DFT results

Task: estimate the LDA result for a neutral W antisite on the Mo site in MoWS<sub>4</sub> (Pm, No. 6) (vs. pure elements, 36 atoms/cell) (remark: doubtful: it includes the strain energy of another functional's geometry).
Answer: formation energy 0.19 eV